Formula & Space group & System & measured & Theory & Remark & Result \\
\hline
BaCu6As2 & P4/mmm & - & - & r²SCAN & - & atomic volume 16.9 Å³/atom \\
C15 CsBi2 & - & - & - & r²SCAN & - & total magnetic moment per atom 0.00 μB per atom \\
ZrSnF6 & P2/c & - & - & r2SCAN+rVV10 & without LO-TO splitting & maximum zone-center phonon frequency (no LO-TO splitting) 556 1/cm \\
Sr4Re7O28Cl & #1 & - & - & HSE & - & calculated minimum direct energy gap 4.03 eV \\
ZnIn2SeS3 & #11 & - & - & r²SCAN & - & total magnetic moment per atom 0.00 μB per atom \\
tarapacaite (K2CrO4) & - & - & - & r²SCAN & - & total magnetic moment per atom 0.00 μB per atom \\
Ta2NbSi & #82 & - & - & r²SCAN & - & calculated E_gap 0.00 eV \\
AgNbCl6 & #149 & - & - & r2SCAN, static, by perturbation theory & - & powder average of the second-order non-linear coefficient d at zero frequency 33.21 pm/V; largest zero-frequency second-harmonic coefficient d for co-polarized fields 48.12 pm/V \\
Mg3Cu2Sn3 & #44 & compare: mixture & - & LDA against the same mixture & - & formation energy with respect to competing phases (LDA) 61 meV per atom \\
CdSb8As & #160 & - & - & r2SCAN+rVV10, for the best-conducting or the mean polarisation & - & lowest plasmon energy for the most conductive or the average polarisation 15.42 eV \\
KScMo2O8 & #164 & - & density = 3.21 g/cm³ (X-ray density) & r²SCAN & - & mass density 3.22 g cm⁻³; E_hull (compound itself excluded from the hull) -12 meV per atom; cohesive energy per atom 5.82 eV per atom \\
CsAg2PS4 & #15 & - & - & r2SCAN+rVV10 & - & formation energy -0.58 eV per atom \\
niningerite (MgS) & - & - & density = 2.68 g/cm³ (pycnometry) & r²SCAN & - & mass density 2.65 g cm⁻³; E_hull (compound itself excluded from the hull) -846 meV per atom \\
Hf3C2As & P63/mmc & - & - & GGA-PBEsol & - & atomic volume 14.3 Å³/atom \\
AcTe2 & #129 & wavelength: 633, thickness: 10 & - & r²SCAN & - & minimum plasma energy over polarizations 0.18 eV; transparency bandwidth above the lowest plasmon energy 0.00 eV; optical reflectivity at a wavelength of 633 nm 28 %; localised surface plasmon Q factor (−ε_1/ε_2) for 633 nm light 0.00; L* colour parameter 50; CIE a* 14 \\
Te2I & #123 & - & - & r2SCAN+rVV10 & - & formation energy 0.08 eV per atom \\
Lu2AuN2 & #139 & - & - & isotropic Eliashberg theory in PBEsol & - & isotropic Migdal–Eliashberg critical temperature 0.0 K \\
CsYSe4 & P4/nbm & - & - & G0W0@r2SCAN (with r2SCAN's spin-orbit coupling added) & - & calculated minimum direct band gap (G0W0+SOC) 2.43 eV; calculated energy difference between the lowest direct and fundamental quasiparticle gaps (G₀W₀ including spin–orbit coupling) 0.66 eV \\
alpha-CsPbI3 & #221 & - & CsPbI3 (phase not stated): refractive index = 2.46 (at 435 nm) & r2SCAN, of the electrons alone & - & n_max − n_min 0.000; refractive index 2.322 \\
ZnP2 & I4122 & - & ZnP2 (phase not stated): formation enthalpy = -101.7 kJ/mol (298 K, relative to white phosphorus) & r2SCAN+rVV10 & - & formation energy -0.22 eV per atom \\
GaBr2O4(ClO2) & P1 & - & - & r²SCAN & - & formation energy -0.21 eV per atom \\
Mg3Hg2 & P4/mbm & - & - & r²SCAN & - & atomic volume 21.6 Å³/atom \\
CaPd5 & #191 & - & - & r2SCAN+rVV10, from the Fermi surface & - & average plasma frequency 4.99 eV \\
BaZn2(PO4)2 & P21/c & - & - & r²SCAN & - & optical permittivity ε_opt 2.64; frequency of the softest optical mode at the Brillouin-zone center 50 1/cm; maximum zone-center phonon frequency with LO-TO splitting 1151 1/cm \\
LuBi2O4I & #123 & - & - & r2SCAN+rVV10 & - & calculated E_gap 1.90 eV \\
NaIrS2 & #166 & - & - & HSE & - & calculated minimum direct energy gap 2.29 eV \\
BaTe2O5 & #19 & temperature: 300 & - & Boltzmann equation in PET-MAD, on a structure that the potential relaxed and DFT didn't & - & relative weight of the Wigner coherence term in κ_lat at 300 K (BTE with an ML interatomic potential) 40 %; four-phonon scattering fraction for heat-carrying phonons at 300 K (BTE, MLIP) 11 %; phonon MFP at 50% of cumulative κ_L at 300 K from the Boltzmann transport equation with an MLIP 4.1 nm \\
HfTaH4 & #141 & - & - & r²SCAN & - & maximum phonon frequency ω_max at the Gamma point (no NAC) 1425 1/cm; lowest optical phonon frequency 110 1/cm; frequency ω for in-phase motion of hydrogen and its periodic copies 1241 1/cm \\
LiBaSb & #194 & - & - & the Wannier-Mott model (on r2SCAN's masses and permittivity) & - & Wannier-Mott exciton radius 31.3 Å; exciton binding energy E_b (Wannier–Mott model) 0.027 eV \\
BaCdTe2 & Pnma & - & - & r2SCAN+rVV10 & - & mass density 5.80 g cm⁻³; cohesive energy per atom 3.42 eV per atom \\
β-PtO2 & #58 & temperature: 300, grain: 20, mass of: Pt, mass: 72.6 & - & Boltzmann equation in r2SCAN, with Pt's mass set to 72.6 & - & r2SCAN Boltzmann-transport lattice thermal conductivity κ_lat at 300 K, averaged over x, y and z, with the mass of one element artificially changed 90.52 W/m·K; lattice thermal conductivity along the most conductive direction at 300 K (BTE, r2SCAN, atomic mass of one element changed) 128.08 W/m·K; smallest principal component of the lattice thermal conductivity tensor at 300 K from the Boltzmann transport equation with r²SCAN and a modified mass for one element 70.57 W/m·K; κ_lat anisotropy ratio (max/min) at 300 K from the r2SCAN phonon BTE with mass substitution on a single element 1.81; direction-averaged κ_L at 300 K without isotope scattering (r2SCAN phonon BTE, modified atomic mass for one element) 91.35 W/m·K; r²SCAN BTE mode-averaged phonon linewidth normalized by frequency at 300 K with mass substitution on one element 0.4 % \\
SrAuSF & Cmme & - & - & r2SCAN+rVV10 & - & calculated minimum direct energy gap 1.49 eV \\